Sn2GeSiO8 [P2/m] | r²SCAN | CBM effective mass: 0.26 m₀
sulvanite Cu3NbTe4 [P-43m], Ge substituting for Nb, 1 in 4 | PBEsol (remark: doubtful) | theoretical largest energy gap near the Fermi level: 0.384 eV
orthorhombic Li2SnS2Se [No. 36] | r²SCAN (remark: doubtful) | CBM effective mass: 0.52 m₀
(110)-oriented tetragonal RuPtNi3Al5 surface [No. 99], thickness t = 6.3 Å | PBEsol | theoretical E_gap: 0.00 eV